Q: What does DFT (PBEsol) give for monoclinic Zr₂Ta₂WRe in C2/m?
A: The bulk elastic modulus is 205 GPa.

Q: What does PET-OMat-S+D3(BJ) (machine-learned potential) give for orthorhombic YAgSTe in Pmm2?
A: The volume is 24.6 Å3/atom.

Q: What does DFT-LDA give for orthorhombic SbB₃N₄ in Pmm2 (constrained to the AlB₃N₄ lattice)?
A: The D(E) averaged from about 0.2 eV below to about 0.2 eV above EF is 0.361 states/eV per atom.

Q: What does DFT (PBE) give for monoclinic Ga₂AlAs₃ in Cm?
A: The mass per unit volume is 4.540 g/cm³, the average nearest-neighbor distance ⟨dNN⟩ is 2.489 Å, the a-axis length is 7.050 Å, the cell length b is 12.21 Å, the c is 7.049 Å and the lattice parameter β (conventional cell) is 109.5 deg.

Q: What does DFT (PBE) give for monoclinic LiCa₂Fe₂ in C2/c?
A: The net magnetic moment μ is 0.91 μ_B/atom.

Task: estimate the DFT (r2SCAN) result for monoclinic LaAu₃SiAl in P2/m (constrained to the LaAu₃GaAl lattice).
Answer: D(E) averaged from about 0.2 eV below to about 0.2 eV above EF 0.355 states/eV per atom

Q: What does DFT-LDA give for Hg2ClI in I4mm (+3% uniaxial strain along [110], other dimensions held)?
A: The lowest Γ-point phonon frequency excluding acoustic modes (imaginary reported as negative) is 19.72 cm⁻¹.

Task: estimate the LDA (VWN) result for tetragonal PbCdS₂ in P4/mmm (constrained to the SnCdS₂ lattice).
Answer: D(E) averaged from about 0.2 eV below to about 0.2 eV above EF 0.148 states/eV per atom

Q: What does HSE06@PBE give for lanarkite-type dilead molybdate (ε_[100] = +3%, uniaxial)?
A: The calculated minimum direct energy gap is 4.192 eV.

Task: estimate the MACE-MPA-0 (machine-learned potential) result for trigonal In₂CS in P3m1 (+1% (0001) biaxial strain).
Answer: E(ε) − E(0) 1.440 meV per atom and average of the two in-plane principal stresses (tension taken as positive) 1.076 GPa

Task: estimate the DFT (r2SCAN) result for trigonal NaGe₂ in P-3m1.
Answer: ΔHf -0.07 eV per atom

Q: What does PET-OMat-S (machine-learned potential) give for rhombohedral Ni₄AuCuSn₂ in R-3m (remark: without LO-TO splitting)?
A: The ω_max(Γ) is 210 cm⁻¹.

Task: estimate the PBE0 result for β-CrPO4 in Cmcm (+3% biaxial strain in the (001) plane, other dimensions held) (remark: not the ground state).
Answer: largest local spin magnetic moment μ_spin 2.903 Bohr magnetons
In the lab, unstrained CrPO4 (β, CrVO4 type, Cmcm) shows an ordered moment of 2.5 μB (for Cr, neutron diffraction).

Task: estimate the DFT (PBE) result for monoclinic Ni₃In₂Sb₂ in Cm (+3% (010) biaxial strain).
Answer: volume 19.0 Å3/atom

Task: estimate the DFT (PBEsol) result for Mg2ZrTiO6 in P4/mmm.
Answer: lowest Γ-point phonon frequency excluding acoustic modes (imaginary reported as negative) -302.7 cm⁻¹

Task: estimate the SevenNet-0 (machine-learned potential) result for trigonal Sn₂Si₄C₅Ge in P3m1 (+2.4% (10-10) biaxial strain).
Answer: volume 14.3 Å3/atom